At the DFT-r2SCAN level, a Ge dangling-bond defect (three Si nearest neighbors) near the interface of SiO₂ with (001)-oriented relaxed Si₀.₇₅Ge₀.₂₅ (0.6 Å deep in Si₀.₇₅Ge₀.₂₅, measured from interface 2) (remark: one site in one model; one charge is only metastable; the same calculation in HSE06 failed its lab check on Si and SiC) shows a transition level above valence band of Si0.75Ge0.25 (+1/0) of -0.43 eV.
According to DFT-r2SCAN, interstitial H near the interface of pseudomorphic Si0.75Ge0.25 on Si(001) (1.3 Å into the Si from interface 1, bonded to 2 Si at charge +1, bonded to 1 Si at charge -1) (remark: one site in one model; the same calculation in HSE06 missed its lab check) has a transition level above valence band of Si0.75Ge0.25 (+1/-1) of 0.31 eV.